First-principles data

amorphous SiO2 with 4.1 OH groups/nm², Hf atom (in H2HfO2; bonded to 2 O, and to 3 O of the surface) of the adsorbed product of the step O-H* + O-Hf(OH)3* → (O)2Hf(OH)2* + H2O (earlier: HfCl4 binds at O-H and loses Cl as HCl, then H2O replaces the grafted group's Cl with OH, releasing HCl (three times)), adsorbed at a surface density of 0.69 × 10¹⁴ per cm² | HSE06 ΔSCF on r2SCAN+rVV10 geometries (remark: not checked against measurements; one small patch, and a learned potential made the glass; the surface is metastable, as it has a lower form; the product may have lower forms; less sure for a transition metal in a compound) | XPS chemical shift of Hf 4f7/2 vs. Hf bonded to 4 Cl in HfCl4(g) -1.16 eV
C at the coincidence interface of Rh(111) with N-terminated WC-type TaN(0001), one solute atom per 1.00 nm², matched at 16:13 surface cells, rotated by 13.9°, TaN strained by 1.5% and 1.5% | RPBE (remark: the same calculation in r2SCAN missed its lab check; an idealized interface, with no sites tried inside the TaN; the fracture surfaces are metastable) | ΔW_sep per solute atom (Rice-Wang), solute on the TaN fracture surface, negative for embrittlement 0.91 eV
free-standing (110) film of 8 cation layers cut from zinc blende (F-43m) AlN, indexing cell: 4.4 × 4.4 × 4.4 Å, adsorbates: none | one-shot HSE06 on r2SCAN+rVV10 orbitals and geometries (remark: not checked against measurements) | E_surf (mean of both faces) 2.46 J m⁻² | relative energy (bulk P63mc wurtzite taken as zero) 568.2 meV per cation | energy of the crystal that it was cut from relative to the bulk wurtzite (P63mc) phase 51.4 meV per cation
diamond cubic Si (Fd-3m), Se on Si's site next to interstitial N, charge +1, Cs symmetry, local vibrational mode: the 3rd highest of 3, mostly of atoms other than the defect's N | HSE06 at r2SCAN's lattice | harmonic vibrational frequency (64-site supercell, single k-point) 610 cm-1
amorphous Si3N4 with surface densities of 4.3 NH2 and 4.3 NH per nm², reaction [C6H5O]* + MoO2Cl2 → Cl* + [C6H5O]MoO2Cl at a full inhibitor layer of phenol (bound by phenol → C6H5O* + H*; 1.7 per nm²), less one molecule per cell,, 1.16 nm² periodic slab, gas held at 10 Pa | transition-state theory on optB88-vdW//r2SCAN+rVV10 (remark: not checked against measurements; its edge-sharing tetrahedra may be unusually reactive; one patch of a glass that a learned potential made; the slab has a lower form; with estimated vibrations) | log10 of the rate constant from the adsorbed state in s⁻¹ at 400 °C -2.0
bond scission of adsorbed HCHO that gives HCO* and H* on molybdenum (321) | RPBE//rev-vdW-DF2 (remark: not checked against measurements) | ΔE_r (each adsorbed species calculated separately) -0.41 eV
gas-phase InF3···SiH2Cl2 adduct formed prior to ligand exchange to InClF2 and SiH2ClF, singlet state | r2SCAN-D4//ωB97X-D3(BJ) (remark: not checked against measurements) | relative enthalpy ΔH at 298 K (isolated reactants taken as zero) -60.5 kJ mol⁻¹
gas-phase dissociative ionization e⁻ + InMe(SMe) → InMe⁺ + SMe + 2 e⁻ | r2SCAN-D4//ωB97X-D3(BJ) (remark: not checked against measurements) | thermochemical threshold E_th(0 K) 8.95 eV
ZrO2 in the tetragonal P42/nmc structure with Y replacing 6.25% of the cations, charge-balanced by vacancies on 1.56% of the O sites, epitaxial constraint: polar phase (111), biaxial strain -1%, orientation of lowest energy for this phase, 1 SQS, Zr30Y2O63 | r2SCAN+rVV10 | cell volume divided by the number of cation sites 33.54 Å^3 | in-plane film stress, averaged over the two in-plane directions (tensile > 0) -1.6 GPa
low-density a-InGaZnO4 (ρ = 4.75 g/cm³), Zn atom (with a share of the trapped electrons; neighbours O at 1.87 and 1.95 Å; nearest metal Ga at 2.51 Å; 1.34 Å from the defect) at an O vacancy (charge 0; the missing O was bonded to 2 Ga and 1 Zn; nearest metals Zn at 1.3 Å, Ga at 1.6 Å, Ga at 1.7 Å, Ga at 3.5 Å and In at 3.8 Å) | LAK ΔSCF on r2SCAN geometries (remark: not checked against measurements; a learned potential made the glass) | Zn 2p core-level shift (CLS) from the mean Zn binding energy in the pristine film 0.48 eV
gas-phase DEA channel Ba(OH)2 + e⁻ → Ba(OH)⁻ + OH | PBE0-D3(BJ)//ωB97X-D3(BJ) (remark: not checked against measurements) | thermochemical threshold E_th(0 K) 3.72 eV
perovskite LaGaO3, stress-free, space group Pnma, pseudocubic axes a ≤ b ≤ c | r2SCAN+rVV10 (remark: not checked against measurements) | average cation–anion–cation bond angle between linked octahedra 159.1 ° | maximum deviation from 90° of the angles between lattice vectors 0.3 °